Within r2SCAN+rVV10, the band of the rock of CH3 bonded to Si (mixed with the antisymmetric Si-C stretch of CH3 bonded to Si; the 2nd highest in wavenumber of 3 such; 2 modes per cell) at the reacting site before the step O-SiMe3* + BCl3 → O-BCl2* + SiMe3Cl (earlier: SiMe3(NMe2) binds at O-H and loses NMe2 as HNMe2) on α-cristobalite SiO2(101) slab bearing 4.9 single silanols (≡Si-OH) per square nanometer of surface (1.6 nm² cell) (remark: such values missed their lab check in r2SCAN+rVV10) is found to have a harmonic vibrational frequency (intensity-weighted average) of 763 cm-1 and an ω_harm (D in place of H) of 621 cm-1.